Pca21 ZrO2(100) on an Im-3m Mo(100) substrate | r2SCAN+rVV10 (remark: an idealized interface; this method failed its lab check) | relaxed-ion inverse interface capacitance -0.3 m²/F | EOT increase with ions allowed to relax -0.1 Å
Be on SiGe(001) | r2SCAN with HSE06 band edges | electron injection barrier 0.77 eV | hole injection barrier 0.26 eV
Pnma SrCaSn(101) on Pna21 ZnGeN2(100) | r2SCAN+rVV10 with HSE06 band edges | VBO (SrCaSn − ZnGeN2) 1.57 eV | CBO (SrCaSn − ZnGeN2) -1.07 eV
Ti2Ga/ZnO(10-10) Schottky contact | r²SCAN | areal energy density of the interface -1.63 J m⁻²
ZrGe2 on Cd2SeTe(001) | r2SCAN with HSE06 band edges (remark: this method failed a lab check: a barrier's change between two contacts on one III–V crystal; this method failed a lab check: a barrier's change between two nitrides or other such compounds on Si or Ge) | electron injection barrier -0.12 eV | hole injection barrier 1.21 eV
LaOCl(001)–Nb(110) interface | r2SCAN+rVV10 with HSE06 band edges | electron injection barrier 1.24 eV
WS2 monolayer/a-SrTiO3 interface | dielectric-dependent PBE0 (remark: a learned potential made the glass; this method failed its lab check) | calculated band gap of the dielectric 5.747 eV
Tl on InGaAs2(001) | r²SCAN | areal energy density of the interface 0.71 J m⁻²
Rh(001) on C(111) (diamond structure) | r2SCAN+rVV10 (remark: this method failed its lab check) | work of separation 2.77 J m⁻² | effective work of adhesion min(W_sep, 2γ_metal) 2.77 J m⁻² | contact angle 96 degrees [expt.: Rh on C (graphite): work of adhesion = 3.185 J/m² (2273 K, liquid metal, carbon-free melt, non-equilibrium contact)]
Fm-3m YB12(110) on a Fd-3m Gd2Sn2O7(110) substrate | r2SCAN+rVV10 | shortest interfacial contact distance 1.31 Å | potential step due to the interface dipole -0.18 eV
F-43m GaP(110)/I-42d CuAlS2(110) heterointerface, coincidence cell 3 | r2SCAN+rVV10 with HSE06 band edges (remark: this method missed its lab check) | VBO (GaP − CuAlS2) 0.66 eV | CBO (GaP − CuAlS2) -0.26 eV
HgCdTe2 (P-4m2) | HSE06 | calculated spin-orbit-corrected bandgap Eg 0.46 eV
WO3(001)–Ir(001) interface | r2SCAN+rVV10 with HSE06 band edges | electron injection barrier 0.35 eV
C2/m Al2O3(100)/I-42d CuAlTe2(103) heterointerface | r2SCAN+rVV10 with HSE06 band edges | VBO (Al2O3 − CuAlTe2) -3.27 eV | CBO (Al2O3 − CuAlTe2) 1.26 eV
CoSi/Si(110) Schottky contact, with interfacial Hf | r2SCAN with HSE06 band edges (remark: this method failed its lab check) | electron injection barrier 0.41 eV | hole injection barrier 0.71 eV
Si(111)/TiSi(001) heterointerface with N atoms occupying Si sites, 1.95×10¹⁴ per cm² | HSE06 (remark: another sort of site lies lower; a lone dopant may differ; an idealized interface; the same calculation in r2SCAN failed its lab check) | Schottky barrier height for electrons 0.20 eV | ΦBp 0.95 eV
F-43m NbFeSb(110) on a Pnma LaYO3(100) substrate | r2SCAN+rVV10 | work of separation 2.10 J m⁻² | shortest interfacial contact distance 1.99 Å | potential step due to the interface dipole 1.48 eV
P6222 NbSi2(0001) on P3121 GeO2(10-10) | r2SCAN+rVV10 | shortest interfacial contact distance 1.70 Å
interface of CaTiO3 with BiAlxGa1−xO3 (x = 0.5), coherently strained to (001)-oriented SrTiO3 | a dielectric-dependent hybrid + SOC (remark: this method failed a lab check: barrier for electrons) | CBO (BiAl0.5Ga0.5O3 − CaTiO3) -0.234 eV
NaCl(001)–Pb(111) interface | r2SCAN+rVV10 (remark: this method failed a lab check: a work of adhesion's change between two substrates) | work of separation 0.24 J m⁻² | effective work of adhesion min(W_sep, 2γ_metal) 0.24 J m⁻² | contact angle 119 degrees
P63/mmc C(0001) on Pbam PbZrO3(100) | r2SCAN+rVV10 (remark: this method failed a lab check: work of separation) | work of separation 0.32 J m⁻²
P-3m1 SnS2(0001) on a R-3 In6WO12(0001) substrate | r2SCAN+rVV10 | work of separation 0.37 J m⁻² | shortest interfacial contact distance 3.01 Å | potential step due to the interface dipole -0.44 eV
Tl3Co/a-Al2O3 | r²SCAN (remark: a learned potential made the glass) | vacuum work function of the separated metal slab 3.470 eV | ideal work of separation with unrelaxed surfaces 0.338 J m⁻²
P-3m1 HfSe2(0001) on R-3m RbLaS2(0001) | r2SCAN+rVV10 | work of separation 0.26 J m⁻² | shortest interfacial contact distance 3.35 Å | potential step due to the interface dipole 2.67 eV